{"compound": "EtOH adsorbed on bare amorphous HfO2", "system": "non-dissociative adsorption, θ = 0.84 nm⁻²", "method": "r²SCAN+rVV10", "remark": "one small patch, and a learned potential made the glass; at best metastable, as a reacted form is lower in r2SCAN+rVV10", "adsorbate net charge from Bader analysis [e]": 0.01, "vacuum energy level shift on adsorption [eV]": -0.50}
{"compound": "pristine Pd(111)", "system": "surface Pd atom (bonded to 9 Pd, and to S of the adsorbate; 0.1 Å above the adsorbate-free surface's top heavy atom; one of 2 alike) beside intact adsorbed EtSH, areal coverage of 0.95 per square nanometer", "method": "r²SCAN ΔSCF on r²SCAN+rVV10 geometries", "remark": "its lab check passed, but had no case like this", "BE(Pd 3d5/2) relative to the Fermi edge with single-line experimental calibration [eV]": 335.37, "Pd 3d5/2 core-level shift with respect to the substrate line [eV]": 0.29, "Pd 3d5/2 initial-state shift vs. the substrate line [eV]": 0.07, "Pd 3d5/2 core-level shift from the substrate line (final-state part only) [eV]": 0.22}
{"compound": "one Sc interstitial in hydrogenated amorphous silicon carbide, a-SiC:H, at 42% H", "system": "defect charge 0, energetically preferred site of each cell, arithmetic mean over cells", "method": "PBEsol on r²SCAN geometries", "remark": "not checked against measurements; the glass is a bond-switching model; charge or spin leaves the guest in some cells", "solution energy referenced to bulk Sc [eV]": 0.39, "solution energy with a gas-phase Sc atom as reference [eV]": -4.15}
{"compound": "TiO2 (rutile, P4₂/mnm, clean (110) surface)", "system": "ligand transfer O* + MoF6 → O-MoF5* + F*, which hands F to a top Ti atom (originally bonded to 5 O), 1.15 nm² supercell", "method": "HSE06-D3(BJ)//r²SCAN+rVV10", "remark": "not checked against measurements; its electronic state is in doubt; sensitive to the slab's thickness", "E_ads before reaction (negative = bound) [eV]": -0.82}
{"compound": "the gas-phase dissociative ionization e⁻ + Sb(NEtMe)2(OH) → Sb(NEtMe)(OH)⁺ + NEtMe + 2 e⁻", "method": "PBE0-D3(BJ)//ωB97X-D3(BJ)", "remark": "not checked against measurements", "thermochemical threshold at 0 K [eV]": 8.56}
{"compound": "α-Ga2O3 (R-3c) doped with Zr on 1.56% of the Ga sites (6.5×10²⁰ cm⁻³)", "system": "periodic charge-neutral doping, pristine r2SCAN lattice constants, SOC not included", "method": "TASK on r²SCAN geometries", "remark": "not checked against measurements", "electron–dopant coupling strength (RMS matrix element × cell volume, Δk = 0.59 Å⁻¹, 1.04 eV from the CB edge) [eV Å³]": 29}
{"compound": "monoclinic ZrO2", "space_group": "P21/c", "system": "Nb on Zr's site next to Si on Zr's site, charge 0, spin 1/2, about C1 symmetry", "method": "HSE", "total spin population on the Nb atoms [electrons]": 0.75, "total spin population on the O atoms [electrons]": 0.19, "total spin population on the Si atoms [electrons]": 0.00, "total spin population on the Zr atoms [electrons]": 0.06}
{"compound": "wurtzite AlN", "space_group": "P63mc", "system": "Zr on Al's site next to interstitial H, charge -1, spin 1/2, about Cs symmetry", "method": "DD-PBE0 on HSE06 geometries", "total spin population on the Al atoms [electrons]": 0.18, "total spin population on the H atoms [electrons]": 0.07, "total spin population on the N atoms [electrons]": 0.23, "total spin population on the Zr atoms [electrons]": 0.52}
{"compound": "the aqueous equilibrium [Bi(CH3N5)(OH)(H2O)4]²⁺ + CH2N5⁻ ⇌ [Bi(CH3N5)2(OH)2(H2O)2]⁺ + H2O", "system": "ligand, in any protonation state: 5-aminotetrazolate", "method": "ωB97M-V/SMD//B3LYP-D4 with 12 explicit outer waters", "remark": "this method missed its lab check; the method's mean absolute error on like measurements is 2.5 log units", "log₁₀ K_bind (25 °C)": 2.0, "standard reaction free energy ΔG° at 25 °C [kJ/mol]": -11.7}
{"compound": "In at an Ta site in a-Ta75Si25", "system": "averaged over sites", "method": "r²SCAN", "remark": "not checked against measurements; a learned potential made the glass; only 1 site gave a value; sites were chosen for an easy hop of the host's atom", "E_m into a neighbouring V_Ta [eV]": 0.18, "relative activation energy for vacancy hopping vs Ta (barrier difference less binding) [eV]": -0.78}
{"compound": "a single Pb adatom on TiN(111), with a full layer of NH in the places of the next N", "method": "r²SCAN+rVV10", "remark": "this method missed its lab check on metal adatoms; an idealized termination", "energy change on adsorbing an isolated atom on the surface (negative if bound) [eV]": -1.692}
{"compound": "bixbyite indium oxide", "space_group": "#206", "system": "C_O–H_i pair, charge 0, spin 1/2, about C1 symmetry, nucleus: O with 4 In at 2.15 to 2.24 Å, 2.94 Å from the atom with the most spin", "method": "r²SCAN on HSE06 geometries", "remark": "this charge is never the stable one; in a test radical the isotropic part was over 25% off the all-electron value", "¹⁷O Fermi contact term [MHz]": -38.5, "anisotropic ¹⁷O hyperfine coupling constant b (A∥ = a + 2b) [MHz]": -14.8}